compound  symmetry  case  theory  remark  result
AlN  -  Hf on the Al site neighboring Si on the Al site, charge 0, atom: Si with 4 N at 1.82 to 2.10 Å, part of the defect  HSE06 ΔSCF on r2SCAN geometries  such values missed their lab check; the frozen core may make Si's shifts 10 to 20% too large  core-level Si 2p binding-energy shift (relative to Si on Al's site at charge +1) -1.78 eV
BN  F-43m  C on N's site next to Mg on B's site, charge -1, spin 1/2, about C3v symmetry, nucleus: Mg with 3 N at 1.83 Å and 1 C at 1.88 Å, part of the defect, 1.88 Å from the atom with the most spin  PBEsol on HSE06 geometries  -  quadrupole coupling eQVzz/h of ²⁵Mg 11.6 MHz; net spin on the atom (in its Voronoi cell) 0.085 electrons
rearranged form of amorphous Al2O3 with F  -  recoil ejection of F from the surface, kick along the outward normal to the F atom, which has 1 F-Al bond to the surface and is outermost, 1.11 nm² cell at 0 K  r2SCAN molecular dynamics  not checked against measurements; a learned potential made the glass  threshold recoil energy 8.35 eV; ratio of the threshold recoil energy to the frozen-atom removal energy 1.19
4H-CSi  P63mc  P on the Si site neighboring a vacant Si site, on the hexagonal site of Si and the quasi-cubic site of Si, net spin 3 μB at charge 0 and 2 μB at charge -1, in a metastable form at charge 0  r2SCAN meta-GGA  this method missed its lab check  transition level above valence band (0/-1) 1.32 eV; transition level below conduction band (0/-1) 1.29 eV
monoclinic HfO2  P21/c  C on O's site next to Sn on Hf's site, on the O site with 3 Hf neighbours at a mean 2.08 Å, net spin 1 μB at charge +3 and 0 μB at charge +2  HSE06 hybrid DFT  it has rearranged away from the named sites; one charge is never the lowest (negative U); the host also self-traps holes; such energies were too low in their lab check  vertical emission energy if radiative (hole capture at charge +2) 0.95 eV; vertical photoionization energy (hole release from charge +3) 3.55 eV
amorphous In-Zn-O with In:Zn = 1:3  -  Zn atom (bonded to 4 O and 1 H; to 4 O without the defect; 1.74 Å from the defect) at an O vacancy with one H 2.2 Å away (charge -1; as H on metal; the missing O was bonded to 1 In and 3 Zn; the metals nearest to the vacant site are Zn at 1.6 Å, In at 1.9 Å, Zn at 2.1 Å, Zn at 2.2 Å and Zn at 3.2 Å)  HSE06 on r2SCAN geometries  such values missed their lab check; a learned potential made the glass; the structure isn't a minimum in HSE06; it may ionize in a larger cell; metals trap two of the electrons, and in HSE06 such forms are almost never as stable as charge +1  quadrupole coupling C_Q of ⁶⁷Zn 16.4 MHz
α-cristobalite SiO2(101) at a hydroxyl coverage of 4.9 nm⁻² (one OH per silanol Si)  -  reaction O-SiH2(OH)* + H2O → O-SiH(OH)2* + H2 (co-reactant's ligand exchange; following O-H* + SiH2(NEt2)2 → O-SiH2(NEt2)* + HNEt2 and then O-SiH2(NEt2)* + H2O → O-SiH2(OH)* + HNEt2; the grafted Si is bonded to one O of the surface), 1.63 nm² cell  r2SCAN+rVV10  -  length of the new Si-O bond in the product 1.64 Å; length of the new H-O bond in the product 0.98 Å
H2S-covered zinc-blende ZnS(110) (one molecule per topmost Zn, degree of dissociation into SH and H equal to 1/3)  -  band of the Zn-S stretch of SH bonded to Zn (one mode per cell) at the reacting site before the step S-H* + MoO2Cl2 → S-MoO2Cl* + HCl, 1.2 nm² cell  r2SCAN+rVV10  not checked against measurements; less sure, as it couples to atoms that were held  infrared intensity (per cell, field normal to the surface) 5.6 km/mol
MgF2 (110) surface  -  reaction Mg* + 2 F* + H2O(g) → Mg vacancy + MgF(OH)(g) + HF(g) at a top Mg atom (originally bonded to 5 F), 1.58 nm² cell  ωB97M-V//r2SCAN+rVV10  r2SCAN+rVV10 missed its lab check on which materials etch  overall reaction energy per atom removed 6.60 eV
amorphous In-Ga-O with In:Ga = 1:2  -  O atom (bonded to 1 In and 3 Ga; to 3 Ga without the defect; 3.34 Å from the defect) at interstitial H (charge -1; as a hydroxyl; nearest metals Ga at 2.4 Å, Ga at 2.6 Å, In at 2.6 Å, Ga at 2.7 Å and In at 3.0 Å)  r2SCAN meta-GGA  such values missed their lab check; a learned potential made the glass; metals trap two of the electrons, and in HSE06 such forms are almost never as stable as charge +1  quadrupole coupling C_Q of ¹⁷O 4.56 MHz; field-gradient asymmetry η 0.53
amorphous HfO2 between TaN(001) electrodes with 4.8 more O per nm²  -  added Al atom (bonded to 1 O at 1.78 Å and 4 N at 1.93 to 2.23 Å; in the electrode's outer plane) at Al on Ta's site (in the electrode's outer plane) in a stack  r2SCAN ΔSCF  atoms' shifts narrowly missed their lab check; one small model of the interface; the stack has a lower, rebuilt form; the oxide's binding energies are probably too high  core-level Al 2p binding energy (from the Fermi level, calibrated to one measured line) 74.72 eV
first-order saddle point on the gas-phase protolysis pathway from Mo(CH2CHCH2)4 + HI to Mo(CH2CHCH2)3I + CH3CHCH2  -  singlet path, step 2 of 2  ωB97X-D3(BJ)  -  H-C distance (bond that the reaction forms) 1.10 Å; H-C Mayer bond order (bond that the reaction forms) 0.93
O-terminated TiN(111) (O in all next-layer N positions) with H on one O in three  -  reaction O-H* + SiMe3(NMe2) → O-SiMe3* + HNMe2 (first ligand exchange), 0.93 nm² cell  RPBE//r2SCAN+rVV10  r2SCAN+rVV10 missed its lab check on barriers; a higher saddle may lie on the way; the saddle covers only a later part of the step; the saddle covers only part of the step  reverse barrier (from the adsorbed products) 1.78 eV
5L MoS2 with layer sequence AbA–BcB–CaC–BcB–CaC (bottom to top)  -  sites lettered from the bottom, anions in capitals  rev-vdW-DF2  not checked against measurements; this method probably binds layers somewhat too strongly  interlayer binding energy (per interface) 22.66 meV/Å²
scission of surface-bound SiFCH3 into surface-bound CH3 and SiF on Pt(111)  -  -  RPBE//rev-vdW-DF2  not checked against measurements  reaction energy (each species adsorbed separately) -0.09 eV
aqueous Si–N hydrolysis of the SiF3-N(SiH3)2 cluster model of SiN_x with water as the attacking species  -  1 further explicit water, in pure water, associative path  r2SCAN-D4/SMD//B3LYP-D4  this method missed its lab check; the change with temperature is unreliable; ωB97M-V's Si-N barriers are far below those from measured etch rates  log10 of the Eyring rate per bond in s⁻¹ (80 °C, in pure water) 3.7; log10 of the Eyring rate per bond in s⁻¹ (160 °C, in pure water) 3.8
interstitial Co atom in a-SiOₓ (x = 1.75)  -  charge +1, Fermi level at mid-gap, mean over cells' lowest sites  r2SCAN+rVV10 on r2SCAN geometries  not checked against measurements; the glass is a bond-switching model  solution energy (against bulk Co) 3.09 eV; solution energy (against a free Co atom) -1.80 eV
substitutional Ti on the Al sublattice at the Al3Sc(111)/bilayer graphene coincidence interface  -  one solute atom per 0.87 nm², matched at 3:16 surface cells, rotated by 30°, graphene strained by 1.8% and 1.8%  rev-vdW-DF2  the same calculation in r2SCAN missed its lab check; an idealized interface, with no sites tried inside the graphene  Rice-Wang change in the work of separation per solute atom (negative if embrittling) (solute on the Al3Sc fracture surface) 0.03 eV
clean Cu2O(111) slab  -  O atom (in C2F3O2; bonded to C; accepting an H bond from O) of reacted CF3COOH (split into C2F3O2 (on Cu) and H (on O)), coverage 0.81 per nm²  HSE06 ΔSCF on r2SCAN+rVV10 geometries  not checked against measurements; another termination may be more stable; the surface is metastable, as it has a lower form; includes a rearrangement of the slab; other products may be lower; less sure, as electrons probably drifted into a level that the hole pulls down  core-level O 1s binding-energy shift (relative to O bonded to C in gaseous CF3COOH) -2.44 eV
amorphous Si4O5N2  -  reaction Si-N + HBr → Si-Br + H-N of one molecule with one Si-N bond, at one 1.73 Å bond picked as typical, with the attacked Si bonded to 3 O and 1 N, and the leaving N to 3 Si at angles of 111° and 117° to the bond  PBE0-D3(BJ) on r2SCAN+rVV10 geometries  a learned potential made the glass; the highest of 2 saddles; the attacked bond doesn't fully break  computed gap of the cell at Γ (at the transition state) 5.49 eV
reaction Zr(CH3)Cp2Cl* → ZrCp2Cl* + CH3* on Al-terminated D023-ZrAl3(110)  -  -  RPBE//rev-vdW-DF2  only an estimate, as no saddle converged  activation barrier from the adsorbed reactant 0.58 eV
bilayer of H-WSTe (Te-W-S from the bottom) on H-WSTe (S-W-Te from the bottom) midway between AbA BaB and AbA CbC stacking  -  sites lettered from the bottom, anions in capitals  HSE06-D3(BJ) on r2SCAN+rVV10 geometries  not checked against measurements; sensitive to the layer spacing, which this method didn't relax  energy relative to AbA BaB stacking 76.67 meV per unit cell
aqueous conversion of [Mo(H3SiO4)(OH)3(H2O)] (trigonal bipyramidal, triplet, ligand bound by 1 O, protonated at O ×3) to [Mo(H3SiO4)(OH)3(H2O)2] (octahedral, triplet, ligand bound by 1 O, protonated at O ×3)  -  balanced by liquid water; ligand, in any protonation state: silicate  ωB97M-V/SMD//B3LYP-D4 with 12 explicit outer waters and a learned potential's vibrations  not checked against measurements; unsure by about 10 kJ/mol  standard Gibbs energy change at 25 °C 8.0 kJ/mol
near-interface oxygen vacancy in a-Al2O3/a-SiO2  -  1.2 Å into the amorphous Al2O3 from interface 1  TASK  one site in one model; a metastable level in HSE06; the defect moves or rebonds away from this site; the same calculation in HSE06 missed its lab check  transition level above valence band of amorphous Al2O3 (0/-1) 3.98 eV; transition level above valence band of amorphous Al2O3 (-1/-2) 4.50 eV
precursor complex for the gas-phase SiH(CH3)3 + GeH2 → CH3Si(CH3)2GeH3 insertion  -  singlet  PBE0-D3(BJ)//ωB97X-D3(BJ)  not checked against measurements  enthalpy at 298 K relative to the separated reactants -66.0 kJ/mol
amorphous InGaZnO_x (In/Ga/Zn molar ratio 2/3/1)  -  O atom (neighbours Ga at 1.91 Å (which has 4 O), In at 2.14 Å (5 O), In at 2.38 Å (6 O), In at 2.39 Å (6 O)), defect-free, quenched sample 5, 1 eV broadening, energy scale calibrated to ZnO's measured peak  r2SCAN with a full core hole  not checked against measurements; a learned potential made the glass  peak cross-section of the O K-edge absorption (1st of 3 peaks) 1.39 Mb; peak cross-section of the O K-edge absorption (2nd of 3 peaks) 0.67 Mb; peak cross-section of the O K-edge absorption (3rd of 3 peaks) 0.55 Mb
a Si vacancy near the interface of HfO2 on Si(001)  -  8.5 Å into the Si from interface 2, the lower (001) face of Si against HfO2, at a site bonded to 4 Si  HSE06 hybrid DFT  one site in one model; a nearby site is lower; a lower state of another sort isn't counted; this method missed its lab check; includes rebonding  vertical level above valence band of Si (charge -1 to -2) 1.43 eV; relaxation energy after the vertical transition (charge -1 to -2) 0.36 eV; vertical level above valence band of Si (charge -2 to -1) 0.77 eV; relaxation energy after the vertical transition (charge -2 to -1) 0.30 eV; mass-weighted displacement ΔQ between the charge states (-1/-2) 5.9 amu^½ Å
one chlorine atom on suspended monolayer 1H-MoS2 with a single top-side sulfur vacancy  -  at the transition state for passing through  RPBE-D3(0) on r2SCAN+rVV10 geometries  bonds of the sheet break open; new bonds form within the sheet; the guest pulls one of the sheet's atoms from its place  net spin moment 1 μB
reaction CoCp2* → Co(Cp)* + (Cp)* on Co/Si-terminated CoSi(100) precovered with 20.5 Co per nm²  -  1.56 nm² cell  harmonic transition-state theory on optB88-vdW//rev-vdW-DF2  the same calculation in rev-vdW-DF2 missed its lab check on clean surfaces' barriers; the path may rise further; only an estimate, as no saddle converged; may be too fast, as any rise to the separated fragments isn't counted  log10 of the reaction probability per collision from the gas (300 °C) 0.0
normal spinel Al2MgO4  -  Au on the Mg site  HSE06 hybrid DFT  -  distance from the Au atom to its nearest neighbour, O (charge +2) 1.90 Å; displacement of the Au atom from the lattice site (charge +2) 0.55 Å; distance from the Au atom to its nearest neighbour, O (charge +1) 1.91 Å; displacement of the Au atom from the lattice site (charge +1) 0.46 Å; distance from the Au atom to its nearest neighbour, O (charge 0) 1.98 Å; displacement of the Au atom from the lattice site (charge 0) 0.32 Å
amorphous GeS2  -  one Kr atom  PBE0-D3(BJ) on r2SCAN+rVV10 geometries  not checked against measurements; a learned potential made the glass  solution energy at the lowest site (from the free gas, negative if bound, median over 5 cells) -0.24 eV
gaseous InMe(NCO)  -  name: (isocyanato)(methyl)indium  G0W0@ωB97X-D3(BJ)//ωB97X-D3(BJ)  not checked against measurements  binding energy of occupied level 1 (counted from the highest, with levels of like energy grouped) 8.1 eV; binding energy of occupied level 2 (counted from the highest, with levels of like energy grouped) 10.4 eV; binding energy of occupied level 3 (counted from the highest, with levels of like energy grouped) 10.7 eV; binding energy of occupied level 4 (counted from the highest, with levels of like energy grouped) 11.2 eV; binding energy of occupied level 5 (counted from the highest, with levels of like energy grouped) 12.0 eV; binding energy of occupied level 6 (counted from the highest, with levels of like energy grouped) 14.6 eV